Simulation summary

When CeY3S6 (P2_1/m, no. 11) is calculated with GGA-PBEsol, the mean atomic volume is 22.7 Å³/atom. We ran SevenNet-0 (machine-learned potential) on ZrIrGe (Pnma, no. 62) and found that its mean atomic volume is 17.1 Å³/atom. When SrHOCl (P6_3mc, no. 186) is calculated with r²SCAN, the mean atomic volume is 18.6 Å³/atom. We ran PET-OMat-S (machine-learned potential) on Ba2Mn2Al5In (I4/mmm, no. 139) and found that its mean atomic volume is 22.7 Å³/atom.